| compound | system | functional | remark | ΔE$_{B}$(Hf 4f7/2) relative to the substrate line [eV] |
|---|---|---|---|---|
| hydroxyl-covered monoclinic HfO$_{2}$($\bar{1}$11) with OH densities of 2.3 nm⁻² (terminal) and 2.3 nm⁻² (bridging) | surface Hf atom (bonded to 6 O, and to O of the adsorbate; 1.6 Å below the adsorbate-free surface's top heavy atom) beside intact adsorbed benzaldehyde, at a coverage of 0.76/nm² | HSE06 ΔSCF on r2SCAN+rVV10 geometries | its lab check passed, but had no case like this; less sure for a transition metal in a compound | 0.35 |